DFT results

Ni<sub>8</sub>Fe<sub>2</sub>Nb in C2/m, #12 by r²SCAN => EFG V<sub>zz</sub> (Nb) -1.42 ×10²¹ V/m², EFG asymmetry (Nb) 0.82, absolute value of eQV_zz/h at the niobium nucleus 11.0 MHz, highest ν<sub>NQR</sub>(Nb) 1.73 MHz, EFG V<sub>zz</sub> (Fe) -0.53 ×10²¹ V/m², EFG asymmetry (Fe) 0.15
TiVCP in P-3m1 by r²SCAN => interband imaginary permittivity ε″ at 3 eV 13, interband imaginary permittivity ε″ at 5 eV 11
CsSrCuBr4 in P21/m by r2SCAN+rVV10 => energy spacing of the two uppermost valence bands 0.00 eV
SiTe in Cmc21 by r2SCAN + SOC => spin-splitting energy ΔE (VB) 68 meV, conduction-band spin splitting Δ<sub>c</sub> 35 meV, linear spin-splitting coefficient of the conduction band 0.32 eV Å
Sn<sub>2</sub>AuCa<sub>2</sub> in C2/m, #12 by r²SCAN => average volume of calcium atoms by Bader partitioning 15.3 Å3, average volume of gold atoms by Bader partitioning 31.3 Å3, average volume of tin atoms by Bader partitioning 35.3 Å3
Y2MnCoSi2 in P-4m2 by r²SCAN => EFG V<sub>zz</sub> (Y) -0.15 ×10²¹ V/m², EFG asymmetry (Y) 0.35, EFG V<sub>zz</sub> (Mn) -1.16 ×10²¹ V/m², EFG asymmetry (Mn) 0.00, absolute value of eQV_zz/h at the manganese nucleus 9.29 MHz, highest ν<sub>NQR</sub>(Mn) 2.79 MHz
Ag3Br4 in I41/amd by r2SCAN+rVV10 => absorption cross section per particle volume (C<sub>abs</sub>/V) for a small sphere immersed in water, 400 to 700 nm 6.7 μm²/μm³, absorption cross section per particle volume (C<sub>abs</sub>/V) for a small sphere immersed in water, 700 to 1350 nm 14 μm²/μm³
K4PbO4 in P-1 by r²SCAN => bulk modulus B<sub>0</sub> 36 GPa
Pd4Sn3Ge in Pm by r²SCAN => bulk modulus B<sub>0</sub> 115 GPa
WNbTa in C2/m, #12 by r²SCAN => average volume of tantalum atoms by Bader partitioning 16.5 Å3, average volume of niobium atoms by Bader partitioning 15.6 Å3, average volume of tungsten atoms by Bader partitioning 19.5 Å3
Ba4Sc3UO12 in Im-3m by r²SCAN => interband imaginary permittivity ε″ at 3 eV 1.3, interband imaginary permittivity ε″ at 5 eV 1.2
ScLi<sub>3</sub>Br<sub>4</sub>Cl<sub>2</sub> in C2, #5 by r²SCAN => electron occupation of the 3d subshell per scandium atom 1.5, electron occupation of the 4p subshell per bromine atom 5.6, Br 4p-band center vs. VBM (occupied states) -1.30 eV, electron occupation of the 3p subshell per chlorine atom 5.6, Cl 3p-band center vs. VBM (occupied states) -2.22 eV
AlPtScSi in C2/m, #12 by r²SCAN => real part ε<sub>1</sub> of the complex permittivity for 633 nm light 2.5, ε<sub>2</sub> at 633 nm 24
Y4MgZn5 in P4/mmm by r²SCAN => absorption cross section per particle volume (C<sub>abs</sub>/V) for a small sphere immersed in water, 400 to 700 nm 18 μm²/μm³, absorption cross section per particle volume (C<sub>abs</sub>/V) for a small sphere immersed in water, 700 to 1350 nm 5.4 μm²/μm³
Ba2SrAg2 in P4/mbm by r²SCAN => average volume of barium atoms by Bader partitioning 34.8 Å3, average volume of strontium atoms by Bader partitioning 37.1 Å3, average volume of silver atoms by Bader partitioning 43.0 Å3
ZnNiBa in Pnma, #62 by r²SCAN => unscreened Drude plasma energy 2.46 eV, minimum Drude plasma frequency over polarization directions 1.82 eV, lowest bulk plasmon energy 6.93 eV, plasmonic FOM (−Re ε/Im ε) at 633 nm 0.30, solar absorptance α<sub>s</sub> (opaque) 45 %, daylight transmittance of a 10 nm film 38 %